Y6Pt2Te3Se (space group C2/m); r2SCAN+rVV10; interband ε2 (3 eV) 8.9; interband ε2 (5 eV) 8.9
SrNi2Rh3 (space group P6/mmm); DFT-r2SCAN; interband ε2 (3 eV) 9.0; interband ε2 (5 eV) 5.2
Ba4O3F (space group Pm-3m); DFT-r2SCAN; interband ε2 (3 eV) 0.03; interband ε2 (5 eV) 1.3
Mg5GaAl2 (space group Cmcm); DFT-r2SCAN; interband ε2 (0.5 eV) 218; interband ε2 (0.75 eV) 134; interband ε2 (1 eV) 78; interband ε2 (1.25 eV) 43; interband ε2 (1.5 eV) 28; interband ε2 (2 eV) 16
BaLa5Ag6 (space group Cmmm); DFT-r2SCAN; interband ε2 (3 eV) 7.0; interband ε2 (5 eV) 6.6
ZrTaNbIr (space group F-43m); DFT-r2SCAN; interband ε2 (0.5 eV) 80; interband ε2 (0.75 eV) 66; interband ε2 (1 eV) 53; interband ε2 (1.25 eV) 61; interband ε2 (1.5 eV) 42; interband ε2 (2 eV) 25
Tb5Si3B (space group P63/mcm); DFT-r2SCAN; interband ε2 (3 eV) 12; interband ε2 (5 eV) 10
Hf4AgIn5 (space group P4/mmm); DFT-r2SCAN; interband ε2 (3 eV) 19; interband ε2 (5 eV) 8.9
Ag7Al3 (space group Pm); DFT-r2SCAN; interband ε2 (0.5 eV) 109; interband ε2 (0.75 eV) 54; interband ε2 (1 eV) 30; interband ε2 (1.25 eV) 26; interband ε2 (1.5 eV) 20; interband ε2 (2 eV) 13
Sr2PtAl3 (space group P63/mmc); DFT-r2SCAN; interband ε2 (3 eV) 15; interband ε2 (5 eV) 5.7
Sc6SnAs2Se3 (space group C2/m); DFT-r2SCAN; interband ε2 (3 eV) 8.7; interband ε2 (5 eV) 8.7
Ca2IrGe3 (space group Fmmm); DFT-r2SCAN; interband ε2 (0.5 eV) 28; interband ε2 (0.75 eV) 30; interband ε2 (1 eV) 34; interband ε2 (1.25 eV) 20; interband ε2 (1.5 eV) 15; interband ε2 (2 eV) 10
BaAu2Ge2 (space group I4/mmm); DFT-r2SCAN; interband ε2 (3 eV) 16; interband ε2 (5 eV) 6.3
IrSn3Ge (space group C2/m); DFT-r2SCAN; interband ε2 (3 eV) 22; interband ε2 (5 eV) 9.0
BaSc4In5 (space group P4/mmm); DFT-r2SCAN; interband ε2 (0.5 eV) 39; interband ε2 (0.75 eV) 39; interband ε2 (1 eV) 41; interband ε2 (1.25 eV) 31; interband ε2 (1.5 eV) 24; interband ε2 (2 eV) 18
ZrCuGaAl (space group Pmmm); DFT-r2SCAN; interband ε2 (3 eV) 16; interband ε2 (5 eV) 12